{"formula": "HfO2", "sg": "Pca21", "case": "C on O's site next to Mg on Hf's site, in its lowest form at each charge", "xc": "DFT-HSE06", "remark": "not checked against measurements", "strain derivative of the defect formation energy, dE_f/dε, for biaxial tension in the (001) plane, q = +4, EF at the VBM [meV/%]": -186, "∂E_form/∂ε for [100] uniaxial loading with free lateral relaxation, tensile strain positive, charge +4, Fermi energy at the VBM [meV/%]": -116}